HSE03 run on ordered Zr0.5Ti0.5TaSi4 (Amm2), neutral Si_Ta defect, 36 atoms per supercell finished: D(E) averaged from about 0.4 eV below to about 0.4 eV above E_F = 0.321 states/eV per atom
DFT-LDA run on MgPt5P (P4/mmm), Pb_Mg defect, sublattice concentration 1/4 finished: D(E) averaged from about 0.4 eV below to about 0.4 eV above E_F = 0.330 states/eV per atom